We ran r2SCAN meta-GGA on Ga-substituted Zn0.67Mg0.33O in the zinc blende structure, 8.33% of cation sites, charge-balanced by empty cation sites (4.17% of cation sites) (zero stress, one Zn26Mg16Ga4O48 special quasirandom structure (SQS)) (remark: not checked against measurements) and found that its energy relative to the wurtzite-type (B4) structure is 34.9 meV per formula unit.
When zinc blende ZnO with Co on 8.33% of the cation sites (stress-free, one quasi-random Zn44Co4O48 cell) is calculated with HSE06 on r²SCAN+rVV10 geometries (remark: not checked against measurements; a structure has almost no gap, so the k-mesh may be too coarse; an electronic state is unsure), the energy relative to the wurtzite-type (B4) structure is 22.8 meV per formula unit.
We ran HSE06 on r²SCAN+rVV10 geometries on Al0.67Sc0.33N in the NaCl (B1) structure containing 2.08% zinc and 2.08% titanium on the metal sites (zero stress, one Al30Sc16TiZnN48 special quasirandom structure (SQS)) (remark: the same calculation in r2SCAN+rVV10 missed its lab check) and found that its energy relative to the wurtzite-type (B4) structure is 109.0 meV per formula unit.
We ran DFT (PBEsol) on Ca-doped AlN in the planar-constrained layered hexagonal phase (6.25% cation substitution, compensating vacancies at 2.08% of N sites) (zero stress, one Al45Ca3N47 special quasirandom structure (SQS)) (remark: not checked against measurements) and found that its energy relative to the wurtzite-type (B4) structure is 147.3 meV per formula unit.
When layered hexagonal (held flat) Zn0.67Mg0.33O with Zr on 4.17% of the cation sites and compensating vacancies on 4.17% of the cation sites (stress-free, one quasi-random Zn28Mg16Zr2O48 cell) is calculated with r²SCAN+rVV10 (remark: not checked against measurements), the energy relative to the wurtzite-type (B4) structure is 13.3 meV per formula unit.
When Na-doped ZnO in the planar-constrained layered hexagonal phase (8.33% cation substitution, compensating vacancies at 4.17% of O sites) (zero stress, one Zn44Na4O46 special quasirandom structure (SQS)) is calculated with r²SCAN+rVV10 (remark: not checked against measurements), the energy relative to the wurtzite-type (B4) structure is 78.6 meV per formula unit.
We ran DFT (PBEsol) on zb-AlN:Sr,Sn with Sr on 8.33% and Sn on 8.33% of cation sites (zero stress, one Al40Sr4Sn4N48 special quasirandom structure (SQS)) (remark: not checked against measurements) and found that its energy relative to the wurtzite-type (B4) structure is 28.8 meV per formula unit.
We ran DFT (PBEsol) on AlN in the NaCl (B1) structure containing 8.33% strontium and 8.33% titanium on the metal sites (zero stress, one Al40Sr4Ti4N48 special quasirandom structure (SQS)) (remark: the same calculation in r2SCAN+rVV10 missed its lab check) and found that its energy relative to the wurtzite-type (B4) structure is 279.4 meV per formula unit.